We ran HSE on an O atom in an interstitial position near the boundary between monoclinic ZrO₂(001) and amorphous SiO₂ (distance to interface 1 = 4.1 Å, in a-SiO₂, CN(Si) = 2 at q = 0, CN(Si) = 2 at q = -2) (remark: one site in one model; a metastable level; the defect moves or rebonds away from this site; this method missed its lab check; includes rebonding) and found that its vertical -1→0 transition level above the VBM of monoclinic ZrO₂ is 0.29 eV, its reorganization energy in the final charge state, q = -1 → 0 is 3.26 eV and its mass-weighted distortion ΔQ (0/-1) is 11.2 amu^½ Å.